DFT results

We ran HSE03 on PtMn (space group P4/mmm, No. 123) ((100) biaxial strain, ε = +2%) and found that its largest spin moment on one atom is 4.299 μB. In the lab, unstrained PtMn (P4/mmm) shows an ordered moment of 4.3 μB (for Mn, neutron diffraction).
When Lu₂VNiO₆ (space group R3̄, No. 148) is calculated with rMS-RPBEl, the largest spin moment on one atom is 1.593 μB.
When VAlF₅ (space group Immm, No. 71) is calculated with mBEEF, the largest spin moment on one atom is 2.745 μB.
When BaCuSnF₆ (space group C2, No. 5) is calculated with PBEsol+U, the largest spin moment on one atom is 0.773 μB.
When MnNiGe (space group P6₃/mmc, No. 194) (parallel (FM) spin order) is calculated with LDA (VWN), the largest spin moment on one atom is 2.447 μB.
We ran TASK on KFeSe₂ (space group C2/c, No. 15) (biaxially strained by +1.5% in the (001) plane, cell otherwise fixed) and found that its largest spin moment on one atom is 3.584 μB. Experimentally, unstrained KFeSe2 (C2/c) has an ordered moment of 3 μB (for Fe, moment perpendicular to chain).
We ran r2SCAN meta-GGA on Na2BiFeO4 (space group P2/m) and found that its largest spin moment on one atom is 4.026 μB.
We ran HSE12s on VSnPtS₆ (space group P3m1, No. 156) and found that its largest spin moment on one atom is 1.223 μB.
When C₁₂H₁₁Cl₃CoN₆ (space group P1̄, No. 2) (pressure: 1 GPa) is calculated with RS-DDH, the largest spin moment on one atom is 2.564 μB.
We ran r2SCAN meta-GGA on Ba₂NiF₆ (space group I4/mmm, No. 139) and found that its largest spin moment on one atom is 1.773 μB. Experiment gives it an ordered moment of 1.9 μB (tetragonal, for Ni, 4.2 K).
When RbVSiO₄ (space group Pna2₁, No. 33) is calculated with r2SCAN meta-GGA, the largest spin moment on one atom is 1.820 μB.
When U₄Te₃O₄ (space group I4/mmm, No. 139) (under uniaxial strain of +3% in the [001] direction) is calculated with optPBE-vdW, the largest spin moment on one atom is 2.484 μB.
We ran HSE06 hybrid DFT on MnCN₂ (space group P6̄m2, No. 187) and found that its largest spin moment on one atom is 4.507 μB.
When monoclinic FeNbO₄ (space group P2/c, No. 13) ((001) biaxial strain, ε = -1%) is calculated with HSE06 hybrid DFT, the largest spin moment on one atom is 4.235 μB.
When SrPbLa₂CoTe₂O₁₂ (space group R3, No. 146) (at the lattice parameters of BaSrLa₂CoTe₂O₁₂) is calculated with r2SCAN+rVV10, the largest spin moment on one atom is 2.635 μB.
When TiWAl₁₀ (space group P312, No. 149) ((0001) biaxial strain, ε = +1.5%) is calculated with r2SCAN meta-GGA (remark: doubtful), the largest spin moment on one atom is 0.750 μB, the energy relative to the unstrained cell is 5.533 meV/atom and the mean in-plane stress, positive in tension is 3.626 GPa.